[GGA-PBEsol] K2 Pd1 Se2 [Cmc2₁, orthorhombic], in the K₂PdS₂ lattice: harmonic average of the effective mass of holes over crystal directions = 2.159 m_0, median optical transition energy = 3.939 eV
[GGA-PBEsol] RaAgSF [P4/nmm], -1.5% uniaxial strain along [001]: harmonic average of the effective mass of holes over crystal directions = 0.659 m_0, strain-induced change in total energy = 0.721 meV per atom, stress along the uniaxial loading direction (positive for tension) = -0.626 GPa
[GGA-PBEsol] Ca2 La1 Nb1 O6 [C2/m, monoclinic]: harmonic average of the effective mass of holes over crystal directions = 2.184 m_0
[GLLB-SC] Mo2 S8 Zr1 [P3̄m1, trigonal]: harmonic average of the effective mass of holes over crystal directions = 0.756 m_0